[DFT-r2SCAN] Ti2Ni21B6 (space group No. 225), (111) surface plane, NM calculation: γ_surf = 2.5 J m-2